DFT results

W2B(211)/BaSnO3(100) interface | r2SCAN+rVV10 (remark: this method failed a lab check: work of separation) | interfacial work of separation 2.61 J m-2
Lu(10-10)/CaO(100) | r2SCAN+rVV10 with HSE06 band edges (remark: this method failed a lab check: a barrier's change between two metals on one substrate) | φ_Bn 0.887 eV | φ_Bp 4.42 eV